{"formula": "Ti3Rh5", "sg": "Cmmm, orthorhombic", "xc": "r2SCAN meta-GGA", "worst-axis ρ_0λ [×10⁻¹⁶ Ω m²]": 17.8}